Computed values

Crystal & Symmetry & Functional & Colour CIELAB (L*) & Colour CIELAB (a*) & Colour CIELAB (b*) & Colour CIELAB (C*) \\
\hline
Sc4RuRh2Sn & R-3m, #166 & r2SCAN meta-GGA & 68 & 3 & -3 & 4 \\
ScZr2Al6 & P6/mmm, #191 & r2SCAN meta-GGA & 74 & 3 & -1 & 3 \\
La2CuGeN & P2_1/m, #11 & r2SCAN meta-GGA & 65 & 3 & -2 & 4 \\
RhZn3 & Pmmn, #59 & r2SCAN meta-GGA & 79 & -1 & 4 & 5 \\
Mg6Zn2Al & Immm, #71 & r2SCAN meta-GGA & 94 & 0.00 & 0.00 & 0.00 \\
Sc5Zr4N10 & C2/m, #12 & r2SCAN meta-GGA & 61 & -3 & -4 & 5 \\
Ba3Au2In4 & C2/m, #12 & r2SCAN meta-GGA & 80 & -1 & 9 & 9 \\
Sc2AlSnC & P4/mmm, #123 & r2SCAN meta-GGA & 75 & 3 & 2 & 3 \\
CuSbSe & P2_13, #198 & r2SCAN meta-GGA & 76 & 3 & -6 & 7 \\
PtCu5 & C2/m, #12 & r2SCAN meta-GGA & 83 & 1 & 5 & 5 \\
Y4Ni2C5 & Pmm2, #25 & r2SCAN meta-GGA & 71 & -2 & 7 & 7 \\
CaInGa6 & Pmm2, #25 & r2SCAN meta-GGA & 90 & -1 & 2 & 2 \\
Zr2Cu5Al & Pbam, #55 & r2SCAN meta-GGA & 79 & 1 & 5 & 6 \\
Ba2In3Bi2 & C2/m, #12 & r2SCAN+rVV10 & 75 & 1 & -4 & 4 \\
SmPtSn & Pnma, #62 & r2SCAN meta-GGA & 71 & 5 & 2 & 5 \\
Pd12Cu3Au & P4/mmm, #123 & r2SCAN meta-GGA & 85 & 1 & 2 & 3 \\
Ag4SF2 & P2_1/m, #11 & r2SCAN meta-GGA & 56 & 2 & -4 & 5 \\
Hf3IrAl3Ge2 & P-62m, #189 & r2SCAN meta-GGA & 78 & -2 & 8 & 8 \\
La5Se7 & C2/m & r2SCAN+rVV10 & 54 & 0.00 & -6 & 6 \\
Ag4GeSb3Te8 & R-3m, #166 & r2SCAN+rVV10 & 87 & -3 & -4 & 5 \\
ZrPdZn11 & C2/m, #12 & r2SCAN meta-GGA & 79 & 3 & 3 & 4 \\
MnPt2Au & P4/mmm, #123 & r2SCAN meta-GGA & 83 & -2 & 0.00 & 2 \\
Pt5In3 & Cmmm, #65 & r2SCAN meta-GGA & 81 & -3 & 4 & 5 \\
MgRhCuGa & F-43m & r2SCAN meta-GGA & 74 & 2 & 15 & 15 \\